First-principles data

breaking of the Sn-O bond in a cluster model of SnO2, Sn(OH)3-OSn(OH)3, on reaction with F⁻ in the aqueous phase, 6 extra explicit H2O, [etchant] = 1 M, incoming ligand coordinates to the metal first by r2SCAN-D4/SMD//B3LYP-D4 (remark: this method missed its lab check; includes the metal's uptake of water; the metal may hold too few waters; forms with a further bridge, which can be much lower, were left out) → relative Gibbs energy of the pre-reactive complex (25 °C, separated reactants as zero) -132.6 kJ/mol, ΔG_TS1 referenced to the separate reactants (Sn–F bond making and H transfer, T = 25 °C) -88.5 kJ/mol, Gibbs energy change at 25 °C from the separated reactants to the first intermediate (bond uncleaved, metal bearing a new group other than water) -156.3 kJ/mol, G_rel of the 2nd TS (H transfer, 25 °C, reference: reactants at infinite separation) -90.3 kJ/mol, ΔG(IM2) relative to isolated reactants (bond unbroken, new metal-bound group other than H₂O, T = 25 °C) -90.1 kJ/mol, relative Gibbs energy of the post-reaction complex (25 °C, separated reactants as zero) -111.7 kJ/mol
neutral loss of NCO on electron ionization of gaseous ZrCl3(NCO) (products: ZrCl3⁺ + NCO + 2 e⁻) by ωB97M-V//ωB97X-D3(BJ) (remark: not checked against measurements) → E_th (thermochemical, 0 K) 12.85 eV
monoclinic P21/c ZrO2 doped with 9.38% Ti on the cation sites, stress-free, Zr29Ti3O64 SQS supercell, one configuration by r2SCAN+rVV10 → ε_r^S (static, mean) 21.4, minimum principal value of the static relative permittivity tensor at fixed strain 16.8, intermediate principal value of the clamped static dielectric tensor 22.7, highest principal static k value at fixed strain 24.8
gas-phase reaction TiCl3Br → TiCl2Br + Cl by a collision-limit estimate on PBE0-D3(BJ) (remark: not checked against measurements) → upper-bound log10 k(p→∞) at 200 °C, with k in s⁻¹ -23.3, upper-bound log10 k(p→∞) at 300 °C, with k in s⁻¹ -16.3, upper-bound log10 k(p→∞) at 400 °C, with k in s⁻¹ -11.3
amorphous mixed oxide of indium, gallium and zinc in the atomic proportions 1:1:2, O atom (bonded to 1 Ga and 2 Zn; 2.00 Å from the defect) at an O vacancy holding two H (charge +2; as one H on metal and a hydroxyl; the missing O was bonded to 3 In and 1 Zn; nearest metals Zn at 1.9 Å, In at 2.0 Å, In at 2.3 Å, In at 2.9 Å and Zn at 3.7 Å) by r2SCAN meta-GGA (remark: such values missed their lab check; a learned potential made the glass) → ¹⁷O quadrupole coupling C_Q (eQV_zz/h) -4.08 MHz, quadrupolar asymmetry parameter η_Q 0.71
hydroxylated anatase TiO2(001), with 4.7 terminal OH per nm² by r2SCAN ΔSCF on r2SCAN+rVV10 geometries (remark: the real surface's full reconstruction is left out; its calibration, in a metal, may not carry over) → E_B(Ti 2p3/2) (interior site ~5 Å deep, E_vac = 0, calibrated to one experimental line) 463.50 eV
amorphous In-Ga-Zn oxide (In:Ga:Zn = 4:1:1), Ga atom (bonded to 4 O; 3.63 Å from the defect) at an O vacancy (charge +2; the missing O was bonded to 3 In and 1 Zn; nearest metals In at 2.3 Å, In at 2.4 Å, In at 2.4 Å, Zn at 2.7 Å and Ga at 3.6 Å) by LAK on r2SCAN geometries (remark: such values missed their lab check; a learned potential made the glass; includes a lasting rearrangement of the glass) → C_Q (e²qQ/h) of ⁷¹Ga -10.0 MHz
(010) facet of YF3, reaction Y* + F* + Sn(acac)2(g) → Y(acac)* + SnF(acac)(g) at a top Y atom (originally bonded to 8 F), periodic surface cell, 1.66 nm² in area by RPBE//r2SCAN+rVV10 (remark: not checked against measurements) → reaction energy of the ligand's uptake 0.18 eV